| crystal | symmetry | system | functional | result | measured |
|---|---|---|---|---|---|
| AgO4I | I-42m | +1% biaxial strain in the (001) plane | GW (G0W0@PBE) | calculated energy gap 1.71 eV | unstrained AgO4I (I41/a): optical gap = 1.69 eV (powder, direct, UV-vis diffuse reflectance) |
| orthorhombic ordered Sn0.5Ge0.5O2 | Pnc2 | -3% biaxial strain in the (001) plane | PET-MAD-S 1.6+D3(BJ) (machine-learned potential) | strain energy 24.24 meV/atom; avg. in-plane stress (+ = tension) -12.47 GPa | - |